Computed values

Formula & Case & Functional & Remark & Result \\
\hline
reaction RuFCl$_{3}$(g) → RuFCl$_{2}$(g) + Cl(g) & - & CCSD(T)//ωB97X-D3(BJ) & not checked against measurements; some of this molecule's thresholds have a large triples correction; a ground state's spin is unsure & bond dissociation energy at 0 K 2.25 eV \\
gas-phase reaction InMe2(dmp) + H2O → InMe(OH)(dmp) + CH4 & dmp: 3-dimethylaminopropyl & PBE0-D3(BJ) & not checked against measurements; the barrier from the reactants' complex may be much higher & activation enthalpy at 298 K (one step, from separated reactants) 57.5 kJ/mol; activation entropy at 298 K and 1 bar (one step, from separated reactants) -149 J/(mol K) \\